Relaxed structures from a DFT study of the aqueous cleavage of the Si-N bond of Si(NH2)F2-NHSiH3 (a cluster model of silicon nitride) by water (helped by H3PO4); 3 further explicit waters

They can include metastable forms and fragments. Learned potentials proposed many of the starting structures.

The reactants' complex (2 F, 17 H, 2 N, 8 O, 1 P and 2 Si atoms, singlet), relaxed in B3LYP-D4 in a continuum of water:
32
pbc="F F F"
N 2.193 -0.789 0.658
Si 1.25 -2.124 -0.049
F 1.396 -3.362 0.942
F 2.103 -2.523 -1.339
N -0.333 -1.716 -0.307
Si -1.819 -2.606 -0.074
O 2.404 1.316 -1.023
O -1.086 0.725 -1.505
P -1.141 1.951 -0.634
O -2.396 1.907 0.339
O -1.525 3.16 -1.619
O 0.111 2.285 0.144
O 1.003 0.329 -3.198
O -2.064 0.538 2.553
O 0.645 0.809 2.321
H 3.116 -1.081 1.006
H 1.682 -0.309 1.446
H 2.362 0.006 -0.05
H -1.468 -3.989 0.317
H -2.642 -1.983 0.992
H -2.599 -2.607 -1.333
H 2.053 0.968 -1.877
H 1.623 1.775 -0.625
H -0.505 -0.78 -0.739
H -2.278 1.355 1.179
H -1.53 4.034 -1.192
H 1.094 -0.626 -3.327
H 0.197 0.439 -2.632
H -1.077 0.521 2.601
H -2.335 -0.387 2.445
H 1.084 1.327 3.012
H 0.482 1.437 1.564
